First-principles data

[TASK] a-La2O3/a-HfO2 interface with a nearby oxygen vacancy, 0.4 Å into the amorphous HfO2 from interface 2, at a site bonded to 3 Hf + 1 La (remark: one site in one model; shallow levels aren't counted; a lower structure may be missing): stable defect charge at EF − EV = 0, with EV that of a-La2O3 = 2 e, most stable charge state when EF lies at the CBM of a-La2O3 = -2 e